PBE run on Ge₂Si (space group P2₁/m) finished: lattice constant a = 3.989 Å, lattice constant b = 6.578 Å, lattice constant c = 10.53 Å
PBE run on cubic CNb, (001) face, 11.2 Å film finished: surface energy = 1.42 J/m² [experimental value: CNb (Fm-3m): mean surface energy = 2.35 J/m²]
PBE0@PBE run on O₅Ta₂ (space group Cmmm) finished: calculated band gap = 4.65 eV [experimental value: O5Ta2 (phase not stated): band gap = 4.0 eV (approximate)]
WC run on NbO₅Ta (space group Pm), neutral Ta monovacancy, 28-atom cell (remark: doubtful: the moment doesn't fit the electron count, so bands are partly filled on this k-mesh) finished: net spin moment of the cell = 4.556 μB, largest spin moment on one atom = 1.084 μB
PBEsol run on ordered Ga₀.₇₅Al₀.₂₅N (space group Cm), substitutional Fe impurity at the Ga site (site 1 of 3), 1 in 12 finished: net spin moment of the cell = 5 μB, largest spin moment on one atom = 3.399 μB
PBE run on MgZnO2 (space group Pmc21), (010) surface, 11.4 Å film finished: electron affinity = 4.23 eV
PBEsol run on CLi₄N₃PSi (space group Amm2) (remark: doubtful) finished: hole mass (harmonic mean over directions) = 0.914 m_e
PBEsol run on rutile CoF₂, neutral Co monovacancy, 24-atom cell, F-rich (remark: doubtful) finished: formation energy = -4.46 eV
PBE run on ordered Sn₀.₅Ge₀.₅O₂ (space group Cmmm), (010) face, 10.0 Å film finished: mean distance to the nearest neighbour = 1.957 Å, distance between the film's outermost nuclei = 9.129 Å, shortest distance between two atoms = 1.873 Å
PBE run on AgF₂Li (space group I4̄2d), (110) face, 7.3 Å film finished: mean distance to the nearest neighbour = 1.916 Å, distance between the film's outermost nuclei = 6.330 Å, shortest distance between two atoms = 1.781 Å
PBEsol run on N₃Nb₂Ta (space group P6̄m2), substitutional W impurity at the Nb site, under +1.5% of biaxial strain in the (0001) plane, 1 in 8 finished: substitution energy = 1.74 eV
PBEsol run on double perovskite LiBa2ReO6 (space group Fm-3m) finished: volume = 13.2 Å³ per atom
r2SCAN run on zinc-blende BeS (space group F-43m) finished: calculated band gap = 3.60 eV [experimental value: band gap = 5.5 eV]
PBEsol run on ordered In₀.₅Al₁.₅O₃ (space group Cm), neutral Al monovacancy (site 1 of 3), 30-atom cell finished: net spin moment of the cell = 3 μB, largest spin moment on one atom = 0.535 μB
PBEsol run on AgAl₆ (space group C2/m), substitutional Cu impurity at the Ag site, 1 in 4 (remark: doubtful) finished: substitution energy = -0.10 eV
PBE run on ordered Mg₀.₅Zn₀.₅SnO₃ (space group R3), neutral O monovacancy (site 1 of 2), 40-atom cell finished: mean outward shift of the defect site's first shell of neighbours = 0.041 Å, largest shift of a host atom = 0.252 Å
B3LYP run on ordered SrHf₀.₂₅Ti₀.₂₅Zr₀.₅O₃ (space group P4/m) (remark: doubtful: it includes the strain energy of another functional's geometry) finished: energy of mixing from Sr2HfZrO6 and Sr2TiZrO6 in the P4/mcc structure = 0.798 meV/atom
HSE06@PBE run on wurtzite MgTe (space group P63mc), neutral O interstitial, 36-atom cell finished: calculated widest gap near the Fermi level = 2.712 eV, calculated gap between filled and empty levels = 2.712 eV [experimental value: undoped MgTe (β, wurtzite, P63mc): band gap = 3.49 eV (direct)]
PBE run on Ba2H6CoO6 (space group P21/c), neutral H vacancy (site 3 of 3), 30-atom cell finished: mean outward shift of the defect site's first shell of neighbours = 0.177 Å, largest shift of a host atom = 0.515 Å
r2SCAN run on GaGeHSr (space group P3m1), substitutional Na impurity at the Sr site, 1 in 9 finished: calculated widest gap near the Fermi level = 0.926 eV, calculated gap between filled and empty levels = 0.000 eV
PBEsol run on NbO₅V (space group Pm) finished: volume = 12.2 Å³ per atom
PBE run on LiF2H (space group R-3m), neutral H vacancy, under -2% of biaxial strain in the (0001) plane (on the ordered crystal's own axes), 32-atom cell, from the pure elements finished: formation energy = 3.88 eV
PBE+rVV10L run on Co, (110) film, about 8 Å thick finished: net magnetic moment = 1.69 μB per atom
LDA run on C₄Hf₂NNbTi₂ (space group Imm2) finished: density of states within about 0.4 eV of the Fermi level = 0.256 states/eV per atom
PBE run on ferroelectric LiO₃Ta, neutral Li monovacancy, 40-atom cell finished: net spin moment of the cell = 1 μB, largest spin moment on one atom = 0.138 μB
PBE run on Na2PbO2 (space group P212121), (010) surface, 13.5 Å film (remark: doubtful: it includes the strain energy of another functional's geometry) finished: surface energy = 0.73 J/m²
MACE-MPA-0 (machine-learned potential) run on SnSi2Ge3 (space group I-4m2), neutral Si vacancy, 30-atom cell, from the pure elements finished: formation energy = 1.55 eV
HSE06@PBE run on CsCl-type BrCs, (110) face, 15.0 Å film finished: ionization potential = 6.05 eV [experimental value: BrCs (Pm-3m): ionisation energy = 7.29 eV (photoelectric threshold)]
revTPSS run on ordered Sn₀.₂Ge₀.₈Te (space group Cm), neutral Ge-on-Te antisite (site 4 of 5), 30-atom cell, from the pure elements (remark: doubtful) finished: formation energy = 1.37 eV
r2SCAN run on Hf₂N₄VZr (space group Cmmm) finished: net magnetic moment = 0.22 μB per atom
PBE run on PbFCl-type BaClH, (100) face, 4.4 Å film finished: distance between the film's outermost nuclei = 2.846 Å, shortest distance between two atoms = 2.567 Å
r2SCAN+D3(BJ) run on ScAlO3 (space group R3c) finished: hole mass (harmonic mean over directions) = 1.107 m_e